monoclinic Sr2BiTaO6 [P2_1/c], (100) slab by DFT (r2SCAN) => surface energy γ 0.72 J/m^2
tetragonal TbZr2Ru3 [P4/mmm], (001) slab by DFT (r2SCAN) => surface energy γ 1.94 J/m^2
triclinic Pb16PtZr16O47 [P1], (011) slab by DFT (r2SCAN) (remark: perhaps lowered by a distortion) => surface energy γ 0.83 J/m^2
cubic LiLa3SnTe3 [Pm-3m], (310) slab by r²SCAN+rVV10 => surface energy γ 0.72 J/m^2
rhombohedral ZrTa2C2 [R-3m], (01-15) slab by DFT (r2SCAN) => surface energy γ 2.23 J/m^2
orthorhombic La2BeB7 [Pmc2_1], (111) slab by DFT (r2SCAN) => surface energy γ 1.90 J/m^2
Li4Zn2GaNbS8 [P-42m], (001) surface by DFT (r2SCAN) => surface energy γ 0.36 J/m^2
Sr2BN2F [Pnma], (100) surface by DFT (r2SCAN) => surface energy γ 0.92 J/m^2